Computed values

| formula | space group | functional | volume per atom [Å³ per atom] |
|---|---|---|---|
| Cs2SrRuO6 | Fm-3m | PET-OMat-S (machine-learned potential) | 17 |